Q: What does TM give for Be6NiZn intermetallic (space group No. 166)?
A: The DOS near E_F (about ±0.4 eV) is 0.203 states/eV per atom.

Q: What does r²SCAN+SOC give for TaNb3W4 intermetallic (space group No. 47)?
A: The DOS near E_F (about ±0.4 eV) is 0.723 states/eV per atom.

Q: What does r2SCAN give for the neutral silver vacancy (V_Ag) in Ag2PO4 (space group No. 139) (28-atom host supercell)?
A: The DOS near E_F (about ±0.4 eV) is 0.392 states/eV per atom.

Q: What does TASK give for the neutral tungsten vacancy (V_W) (next to 4 S and 2 Se) in TaW3S7Se (space group No. 6) (24-atom host supercell)?
A: The DOS near E_F (about ±0.4 eV) is 0.325 states/eV per atom.

Task: estimate the PBEsol result for Fe3PdNi4 intermetallic (space group No. 51).
Answer: DOS near E_F (about ±0.4 eV) 0.833 states/eV per atom, spin polarisation of the electronic states near the Fermi level -48.61 % and highest spin moment of any atom 2.824 μ_B

Q: What does HSE03 give for the niobium cobalt germanide NbCoGe (space group No. 62)?
A: The DOS near E_F (about ±0.4 eV) is 0.338 states/eV per atom.

Task: estimate the HSE06 result for Ti substituting for Sn in Pd2Sn (space group Pnma) (1 in 8).
Answer: DOS near E_F (about ±0.4 eV) 0.310 states/eV per atom

Task: estimate the r2SCAN result for MgCoZn12 intermetallic (space group No. 12).
Answer: DOS near E_F (about ±0.4 eV) 0.249 states/eV per atom

Task: estimate the PBEsol result for nitrogen incorporated on the carbon sublattice (N_C) in hafnium zirconium carbide Hf4ZrC4 (space group No. 87) (substituted fraction x = 1/16).
Answer: DOS near E_F (about ±0.4 eV) 0.290 states/eV per atom

Q: What does LDA give for hydrogen incorporated on the oxygen sublattice (H_O) in corundum-type Ti2O3 (16.7% H-doped) (remark: doubtful: the average over energy may be far from the value at the Fermi level itself, and can even change the other way)?
A: The DOS near E_F (about ±0.4 eV) is 0.505 states/eV per atom.

Q: What does r2SCAN give for AgTaSe3 (space group Cmcm)?
A: The DOS near E_F (about ±0.4 eV) is 0.078 states/eV per atom.

Q: What does mBEEF give for a neutral H interstitial in Zr6RhSb2 (space group P31m) (27-atom cell)?
A: The DOS near E_F (about ±0.4 eV) is 0.745 states/eV per atom.

Task: estimate the SOGGA result for phosphorus incorporated on the bismuth sublattice (P_Bi) in yttrium bismuth sulfide Y3Bi2S (space group No. 164) (substituted fraction x = 1/8).
Answer: DOS near E_F (about ±0.4 eV) 0.333 states/eV per atom

Q: What does HSE06 give for tungsten incorporated on the hafnium sublattice (W_Hf) in CaHfCu4Al2 intermetallic (space group No. 187) (substituted fraction x = 1/4)?
A: The DOS near E_F (about ±0.4 eV) is 0.325 states/eV per atom.

Task: estimate the TPSS result for manganese incorporated on the vanadium sublattice (Mn_V) in calcium vanadium boride CaVB4 (space group No. 191) (substituted fraction x = 1/4) (remark: doubtful: the average over energy may be far from the value at the Fermi level itself, and can even change the other way).
Answer: DOS near E_F (about ±0.4 eV) 0.362 states/eV per atom

Task: estimate the SCAN result for molybdenum incorporated on the gold sublattice (Mo_Au) in Nb3Au2 intermetallic (space group No. 139) (substituted fraction x = 1/10).
Answer: DOS near E_F (about ±0.4 eV) 0.701 states/eV per atom

Task: estimate the PBEsol result for a neutral Co-on-Ni antisite (13-fold site) in Ti3Co4Ni2Al3 (space group P4mm) (48-atom cell).
Answer: DOS near E_F (about ±0.4 eV) 0.860 states/eV per atom and spin polarisation of the electronic states near the Fermi level 0.94 %

Q: What does HSE06 give for fluorine incorporated on the oxygen sublattice (F_O) in infinite-layer SrCuO2 (substituted fraction x = 1/16)?
A: The DOS near E_F (about ±0.4 eV) is 0.127 states/eV per atom.

Task: estimate the r2SCAN result for the zirconium palladium platinum germanide Zr4Pd3PtGe4 (space group No. 6).
Answer: DOS near E_F (about ±0.4 eV) 0.260 states/eV per atom and ΔE_mix vs. Pnma ZrPtGe and Pnma ZrPdGe -2.978 meV per atom

Q: What does r2SCAN give for bromine incorporated on the selenium sublattice (Br_Se) (site 3 of 3) in titanium selenide Ti5Se8 (space group No. 12) (substituted fraction x = 1/16)?
A: The DOS near E_F (about ±0.4 eV) is 0.704 states/eV per atom.

Task: estimate the r2SCAN result for a neutral rhodium-on-tin antisite defect (Rh_Sn) in RhSn4 intermetallic (space group No. 12) (30-atom host supercell).
Answer: DOS near E_F (about ±0.4 eV) 0.415 states/eV per atom

Q: What does r2SCAN give for a neutral aluminum-on-molybdenum antisite defect (Al_Mo) (next to 12 Al) in WMo3Cu2Al10 intermetallic (space group No. 65) (32-atom host supercell)?
A: The DOS near E_F (about ±0.4 eV) is 0.252 states/eV per atom.

Task: estimate the HISS result for Zr substituting for Ti in Ti2RuAu (space group P4/mmm) (1 in 16).
Answer: DOS near E_F (about ±0.4 eV) 0.506 states/eV per atom

Q: What does MS0 give for Y substituting for Ca in Ca2PtAu (space group Fm-3m) (1 in 16)?
A: The DOS near E_F (about ±0.4 eV) is 0.463 states/eV per atom.

Task: estimate the r²SCAN+SOC result for I substituting for Te in Sc6CuTe2 (space group P-62m) (1 in 6).
Answer: DOS near E_F (about ±0.4 eV) 0.972 states/eV per atom

Task: estimate the PBEsol result for Si substituting for Ge in Fe4GaGe3 (space group R3) (1 in 12).
Answer: DOS near E_F (about ±0.4 eV) 0.851 states/eV per atom, spin polarisation of the electronic states near the Fermi level -52.03 %, net spin magnetic moment per cell 20.26 μ_B and highest spin moment of any atom 1.440 μ_B

Task: estimate the r2SCAN result for the neutral silicon vacancy (V_Si) (11-fold site) in iron silicide Fe2Si3 (space group No. 164) (30-atom host supercell).
Answer: DOS near E_F (about ±0.4 eV) 0.657 states/eV per atom

Q: What does optPBE-vdW give for the cesium silver fluoride CsAgF3 (space group No. 65)?
A: The DOS near E_F (about ±0.4 eV) is 0.272 states/eV per atom.

Q: What does r2SCAN give for Co3SiGe (space group Cm)?
A: The DOS near E_F (about ±0.4 eV) is 0.443 states/eV per atom and the ΔE_mix vs. P-3m1 Co3Si2 and P-3m1 Co3Ge2 is 16.18 meV per atom.

Q: What does HSE06 give for zirconium incorporated on the tantalum sublattice (Zr_Ta) (site 1 of 3) in hafnium tantalum niobium carbide Hf3Ta4NbC8 (space group No. 10) (substituted fraction x = 1/8)?
A: The DOS near E_F (about ±0.4 eV) is 0.216 states/eV per atom.

Q: What does r2SCAN give for the vanadium palladium arsenide VPd5As (space group No. 123)?
A: The DOS near E_F (about ±0.4 eV) is 0.511 states/eV per atom, the spin polarisation of the electronic states near the Fermi level is 56.98 % and the highest spin moment of any atom is 2.079 μ_B.

Task: estimate the HSEsol result for B8 AlP.
Answer: DOS near E_F (about ±0.4 eV) 0.107 states/eV per atom